Computed values

[DD-r²SCAN] diamond cubic Si, Cr–In complex (Crᵢ–In_{Si}), net spin 4 μB at charge +1 and 5 μB at charge 0 (remark: such values missed their lab check): emission width at 0 K (electron capture at charge +1) = 0.09 eV
[HSE06] an O vacancy holding one H in amorphous In-Sn oxide (In:Sn = 5:1) (remark: a learned potential made the glass; not checked against measurements): standard deviation over sites of the reaction energy per H of filling the vacancy from H2 gas (charge 0 when empty and +1 when filled, Fermi level at the conduction band minimum) = 0.88 eV, standard deviation over sites of the reaction energy per H of filling the vacancy from H2 gas (charge +2 when empty and +1 when filled, Fermi level at the conduction band minimum) = 0.43 eV
[HSE06 on r²SCAN geometries] amorphous In-Ga-Zn oxide (In:Ga:Zn = 3:1:1), Zn atom (bonded to 4 O; 3.79 Å from the defect) at an O vacancy with one H 2.2 Å away (charge -1; as H on metal; the missing O was bonded to 2 In and 1 Zn; the metals nearest to the vacant site are In at 1.6 Å, Zn at 1.7 Å, In at 2.4 Å, Ga at 3.3 Å and In at 3.5 Å) (remark: such values missed their lab check; a learned potential made the glass; it may ionize in a larger cell; metals trap two of the electrons, and in HSE06 such forms are almost never as stable as charge +1): quadrupole coupling C_Q of ⁶⁷Zn = 20.5 MHz
[r²SCAN] monoclinic HfO₂, W–Ba complex (W_{Hf}–Ba_{Hf}), in its lowest form at each charge (remark: the supercell may bias an open shell's anisotropy; not checked against measurements): slope of the formation energy with tensile biaxial strain in the (001) plane (charge -2, Fermi level at the valence band top) = -347 meV/%, slope of the formation energy with tensile strain under uniaxial stress along [100] (charge -2, Fermi level at the valence band top) = -191 meV/%
[r²SCAN] Si_Cu at the Al-terminated θ-CuAl₂(001)/Ta-terminated WC-type TaN(0001) coincidence interface, one solute atom per 1.08 nm², matched at 3:15 surface cells, rotated by 15°, TaN strained by 0.1% and -3.7% (remark: this method missed its lab check; an idealized interface, with no sites tried inside the TaN; the fracture surfaces are metastable; a lower, rearranged form isn't counted; may depend strongly on the coverage; the host has moments that may be an artifact; the conductor would break within itself first): Rice-Wang change in the work of separation per solute atom (negative if embrittling) (solute on the CuAl2 fracture surface) = -0.37 eV, change in the work of separation per area (solute on the CuAl2 fracture surface) = -0.05 J/m²
[HSE06 on r²SCAN geometries] amorphous InGaZnO4 (cooled at 3 K/ps), O atom (bonded to 1 In, 1 Ga and 1 Zn; 2.60 Å from the defect) at an O vacancy holding one H (charge +1; as H on metal; the missing O was bonded to 1 In, 1 Ga and 1 Zn; nearest metals Zn at 1.8 Å, In at 2.0 Å, Ga at 2.5 Å, Ga at 3.3 Å and In at 3.7 Å) (remark: such values missed their lab check; a learned potential made the glass): quadrupole coupling C_Q of ¹⁷O = 3.77 MHz
[rev-vdW-DF2] hydroxylated α-Al2O3(0001), with 15.3 bridging OH per nm², band of the bend of OH bonded to two Al (the 2nd highest in wavenumber of 4 such; 2 modes per cell) at the reacting site after the step O-H* + MoF6 → O-MoF5* + HF, 1.4 nm² cell (remark: not checked against measurements; the product may have lower forms): infrared intensity (per cell, field normal to the surface) = 29 km/mol
[RPBE//rev-vdW-DF2] HCHO adsorbed on Ru(0001) precovered with 1.9 (Cp) per nm², 1.59 nm² cell (remark: the same calculation in rev-vdW-DF2 missed its lab check on clean surfaces; the clean surface's cell may differ in width): change in adsorption energy from the clean surface (positive if weaker) = 0.13 eV
[optB88-vdW on rev-vdW-DF2 geometries] pristine (111) facet of Al, ordered monolayer of the thiol C11H24OS (R-SH → RS* + ½ H2, R = 11-hydroxyundecyl), 4.84 molecules per nm², 1 per cell (remark: not checked against measurements; noisy by about 0.05 eV): work function of the uncoated surface = 4.26 eV
[optB88-vdW//rev-vdW-DF2] the reaction CH3OH* → CH3* + OH* on Ir(111) precovered with 1.9 acac per nm², 1.61 nm² cell, acac: acetylacetonate (remark: the same calculation in rev-vdW-DF2 missed its lab check on clean surfaces' barriers; the barrier may be too high, as the path starts above the reactants' lowest state; only an estimate, as no saddle converged): activation barrier from the adsorbed reactant = 2.02 eV, reverse activation barrier from the separately adsorbed products = 2.16 eV, energy of the transition state relative to the gas-phase reactant = 1.17 eV
[PBE0-D3(BJ)/SMD//B3LYP-D4] aqueous cleavage of the Si-O bond of Si(OH)2-O in the ring Si(OH)2O(SiH2O) (a cluster model of strained SiO2) by OH⁻ with N(CH3)4⁺, 3 further explicit waters, etchant at 1 mol/L, its parts already together, associative path (remark: this method missed its lab check; the change with temperature is unreliable): log10 of the Eyring rate per bond in s⁻¹ (80 °C, 1 mol/L of preassociated etchant) = 7.3
[rev-vdW-DF2] pristine Rh(111) slab, band of the umbrella of CH3 bonded to O (one mode per cell) at the reacting site before the step OMe* + H* → MeOH (earlier: MeOH dissociates at a bond to H), 1.0 nm² cell (remark: not checked against measurements): infrared intensity (per cell, field normal to the surface) = 0.1 km/mol
[HSE06 ΔSCF on HSE06+D3(BJ) geometries] a-SiO₂-coated MoS₂ monolayer, Si atom (bonded to 3 O at 1.59 to 1.60 Å and 1 S at 2.33 Å; 2.6 Å from the defect's centre; 1.4 Å into the amorphous SiO2 from the interface) at an O vacancy (charge +2; 1.8 Å into the amorphous SiO2 from the interface) in a stack (remark: atoms' shifts narrowly missed their lab check; one small model of the interface; includes a wider rearrangement of the stack; the frozen core made Si's shifts 12% too large in test molecules): core-level Si 2p binding-energy shift (relative to the mean line inside the amorphous SiO2 without the defect) = 0.61 eV
[rev-vdW-DF2] amorphous SiO₂ surface carrying 4.1 × 10¹⁴ OH/cm², band of the bend of OH bonded to Si (mixed with the motion of the slab's own bonds; Si-O stretch of OH bonded to Si; the 2nd highest in wavenumber of 3 such; one mode per cell) at the reacting site before the step O-H* + Hf(NEtMe)4 → O-Hf(NEtMe)3* + HNEtMe, 1.5 nm² cell (remark: such values missed their lab check in r2SCAN+rVV10; one small patch, and a learned potential made the glass; less sure, as it couples to atoms that were held): harmonic wavenumber = 851 cm-1
[HSE06] m-ZrO₂, Ge–C complex (Ge_{Zr}–C_{O}), charge +1, spin 1/2, on the O site with 4 Zr at a mean 2.21 Å, about C1 symmetry, nucleus: Zr with 7 O at 2.01 to 2.43 Å, 3.39 Å from the atom with the most spin (remark: this charge is never the stable one; the isotropic part is numerically unsure by about 3 MHz; the isotropic part lacks core polarization): isotropic ⁹¹Zr hyperfine coupling a = -5.83 MHz
[RPBE//rev-vdW-DF2] adsorbed Si₂H₆ on the Si-terminated tetragonal-phase WSi₂(112) slab with a preadsorbed N(CH₃)₂ coverage of 4.0 nm⁻², 1.24 nm² cell (remark: the same calculation in rev-vdW-DF2 missed its lab check on clean surfaces): adsorption energy (negative if bound) = 0.23 eV, change in adsorption energy from the clean surface (positive if weaker) = 0.02 eV